First-principles data

formula	symmetry	system	theory	remark	isotropic ¹⁷⁷Hf hyperfine coupling a [MHz]	axial ¹⁷⁷Hf hyperfine coupling b (A∥ = a + 2b) [MHz]
monoclinic HfO2	#14	Sn-S pair (Sn_{Hf}–S_{O}), charge -1, spin 1/2, on the O site with 3 Hf at a mean 2.08 Å, about C1 symmetry, nucleus: Hf with 7 O at 2.06 to 2.20 Å, 3.88 Å from the atom with the most spin	PBEsol on HSE06 geometries	this charge is never the stable one; the isotropic part lacks core polarization	12.8	1.04
hafnon (HfSiO4)	-	Si-Si pair (Si_{Hf}–Si_{Hf}), charge +3, spin 3/2, about C1 symmetry, nucleus: Hf with 8 O at 2.04 to 2.33 Å, 4.05 Å from the atom with the most spin	DD-PBE0 on HSE06 geometries	the isotropic part lacks core polarization	-9.47	-0.24
ordered Hf0.5Zr0.5O2	#7	W-F pair (W_{Hf}–F_{O}), polar orthorhombic phase, Hf and Zr in alternate (001) planes, charge +1, spin 1, on the O site with 2 Hf and 1 Zr at a mean 2.11 Å, about C1 symmetry, nucleus: Hf with 7 O at 2.05 to 2.26 Å, 3.48 Å from the atom with the most spin	PBEsol on HSE06 geometries	hardly checked against measurements for such a metal; the isotropic part lacks core polarization	7.50	0.39